First-principles data

amorphous SiO<sub>2</sub> slab bearing 4.1 OH per square nanometer of surface, band of the O-C stretch of CH3 bonded to O (3 modes per cell) at the reacting site after the step O-H* + Si(nPr)(OMe)3 → O-Si(nPr)(OMe)2* + MeOH, 1.5 nm² supercell by rev-vdW-DF2 (remark: such values missed their lab check in r2SCAN+rVV10; one small patch, and a learned potential made the glass; the product may have lower forms) -> intensity-weighted band center in the harmonic approximation 1062 cm^-1